Simulation summary

Compound  Space group  System  Method  Result
indium monochloride  Fm-3m  -  HSE  theoretical band gap 2.20 eV
Ti2ZrHfSe2Te6  Pm  1:1 superlattice  r2SCAN+D3(BJ)  energy of formation -1.03 eV per atom
HfTaMn2 intermetallic  P4/mmm  -  PET-OMat-S (machine-learned potential)  elastic constant C44 52.51 GPa; Poisson's ratio (Hill average) 0.328; longitudinal speed of sound in a polycrystal 4.626 km/s; transverse speed of sound in a polycrystal 2.340 km/s; elastic Debye temperature 316.6 K
Pd2AgHg intermetallic  P4/mmm  -  GGA-PBEsol  density of states within about 0.4 eV of the Fermi level 0.265 states/eV per atom
Hf4MnFeIr2 intermetallic  P4/nmm  2:2 superlattice  GGA-PBEsol  theoretical band gap 0.00 eV
CuAl4 intermetallic  C2/m  -  r²SCAN  density of states within about 0.4 eV of the Fermi level 0.340 states/eV per atom
PdNiCaGeSi  P4/nmm  1:1 superlattice  GGA-PBEsol  energy of formation -0.71 eV per atom
SnZrS2Se2  Cm  -  rVV10  energy of formation -0.90 eV per atom
Ni2AgPb intermetallic  I4/mmm  -  DFT-LDA  density of states within about 0.4 eV of the Fermi level 0.678 states/eV per atom
copper aluminum gallium oxide (Cu2AlGaO4)  P2/m  1:1 superlattice  GGA-PBEsol  mean electron mass 0.57 electron masses
Co2AgSn  P4/mmm  -  DFT-LDA  density of states within about 0.4 eV of the Fermi level 1.126 states/eV per atom; spin polarisation near the Fermi level -43.62 %; shear modulus (Hill average) 60.39 GPa; Young's modulus (Hill average) 163.4 GPa; elastic constant C11 282.9 GPa; elastic constant C12 101.3 GPa
TiCu5  Cmmm  -  GGA-PBEsol  transverse speed of sound in a polycrystal 2.499 km/s; elastic Debye temperature 363.8 K